Calculated properties

formula, space group, system, functional, atomic volume [Å³ per atom]
triclinic As2S7, #2, -, PET-OMAD-S+D3(BJ) (machine-learned potential), 20.3
stannite-type Cu2GeTe4Zn, -, "(110) biaxial strain, ε = -0.5%", r²SCAN, 27.0